Formula & Space group & Case & Functional & Remark & Result \\
\hline
hexagonal La$_2$O$_3$ & P-3m1 & substitutional Mn on the La site (Mn$_\text{La}$), charge +2, spin 1, about C3v symmetry, nucleus: O with 6 La at 2.46 to 2.86 Å, 5.83 Å from the atom with the most spin, mean of 3 alike & DD-PBE0 on HSE06 geometries & - & ¹⁷O Fermi contact term -0.42 MHz; axial component of the ¹⁷O hyperfine tensor, (A∥ − A$_{iso}$)/2 -0.20 MHz; C$_Q$(¹⁷O) 0.75 MHz; site spin magnetisation (Voronoi-cell integration) 0.002 electrons \\
antipolar orthorhombic (Pbca) HfO2 with In on 6.25% of the cation sites and compensating vacancies on 1.56% of the O sites & - & clamped to the polar phase's (111) plane at +2% biaxial strain, in its own lowest orientation, one quasi-random Hf30In2O63 cell & HSE06 on r2SCAN+rVV10 geometries & not checked against measurements & film energy relative to the polar orthorhombic phase (Pca2_1) film -4.7 meV per formula unit \\